First-principles data

Fe13Co3 [P4/mmm], (201) surface / r²SCAN / surface energy: 2.70 J/m²
aluminate sodalite Sr4Al6O12Se, (110) surface / r2SCAN+rVV10 / surface energy: 1.42 J/m²